Compound & Space group & Theory & Colour parameter L* & a* & CIELAB b* & C* (CIELAB color) \\
\hline
Nb₄Ge₂C & Pbam & r²SCAN & 77 & 0.00 & 0.00 & 0.00 \\
Hf₂Pd₉In & P4/mmm & r²SCAN & 82 & 0.00 & -3 & 3 \\
Dy2Ir3Ge5 & Ibam & r²SCAN & 71 & 0.00 & -1 & 1 \\
Ba₂GaAsP & Pmmn & r²SCAN+rVV10 & 62 & -3 & -2 & 3 \\